Computed values

the study of a defect (r²SCAN, against HSE06's band edges) run on BeHgTe2 [I-42d], point defect H_i finished: E_f(defect) at EF = (EV + EC)/2 for the most favorable chemical potentials = 1.97 eV
the study of a defect (r²SCAN, against HSE06's band edges) run on Mg3NF3 [Pm-3m], point defect H_i finished: E_f(defect) at EF = (EV + EC)/2 for the most favorable chemical potentials = 1.57 eV
the study of a defect (r²SCAN+rVV10, against HSE06's band edges) run on Tl4SeCl2 [I-42d], point defect S_Cl finished: E_f(defect) at EF = (EV + EC)/2 for the most favorable chemical potentials = -0.27 eV
the study of a defect (r²SCAN+rVV10, against HSE06's band edges) run on Cd2Mg2TeSe3 [C2], point defect H_i finished: E_f(defect) at EF = (EV + EC)/2 for the most favorable chemical potentials = 1.70 eV
the study of a defect (r²SCAN, against HSE06's band edges, with one trapped carrier's self-interaction removed) run on InAgSiSe4 [I-4], point defect Ga_Si finished: E_f(defect) at EF = (EV + EC)/2 for the most favorable chemical potentials = 0.17 eV
the study of a defect (r²SCAN, against HSE06's band edges, with one trapped carrier's self-interaction removed) run on Sr3B2N4 [Cmmm], point defect Na_Sr finished: E_f(defect) at EF = (EV + EC)/2 for the most favorable chemical potentials = 1.31 eV
the study of a defect (r²SCAN, against HSE06's band edges) run on Ba3In3Ge2TaO14 [P3], point defect H_i finished: E_f(defect) at EF = (EV + EC)/2 for the most favorable chemical potentials = -0.01 eV
the study of a defect (r²SCAN, against HSE06's band edges) run on TmAG (Al5Tm3O12), point defect H_i finished: E_f(defect) at EF = (EV + EC)/2 for the most favorable chemical potentials = 1.35 eV
the study of a defect (r²SCAN, against HSE06's band edges) run on TaLiO2 [P63/mmc], point defect H_i finished: E_f(defect) at EF = (EV + EC)/2 for the most favorable chemical potentials = 2.76 eV
the study of a defect (r²SCAN, against HSE06's band edges) run on La3SbO7 [Cmcm], point defect H_i finished: E_f(defect) at EF = (EV + EC)/2 for the most favorable chemical potentials = 0.44 eV
the study of a defect (r²SCAN, against HSE06's band edges) run on ullmannite-type IrBiS, point defect H_i finished: E_f(defect) at EF = (EV + EC)/2 for the most favorable chemical potentials = 1.56 eV
the study of a defect (r²SCAN, against HSE06's band edges) run on AgCO2 [P21/c], point defect Cd_Ag finished: E_f(defect) at EF = (EV + EC)/2 for the most favorable chemical potentials = 0.59 eV
the study of a defect (r²SCAN+rVV10, against HSE06's band edges) run on CuRbSiS3 [C2/c], point defect P_S finished: E_f(defect) at EF = (EV + EC)/2 for the most favorable chemical potentials = 1.09 eV
the study of a defect (r²SCAN, against HSE06's band edges, with one trapped carrier's self-interaction removed) run on Al2LiAsS2 [Cmc21], point defect P_S finished: E_f(defect) at EF = (EV + EC)/2 for the most favorable chemical potentials = 0.70 eV
the study of a defect (r²SCAN, against HSE06's band edges) run on Sc2WO6 [Pbcn], interstitial F finished: E_f(defect) at EF = (EV + EC)/2 for the most favorable chemical potentials = 2.03 eV, fluorine interstitial defect formation energy relative to the pure element, with the Fermi level at midgap = -1.00 eV
the study of a defect (r²SCAN, against HSE06's band edges) run on Mg15PbTe16 [I-43m], point defect H_i finished: E_f(defect) at EF = (EV + EC)/2 for the most favorable chemical potentials = 1.40 eV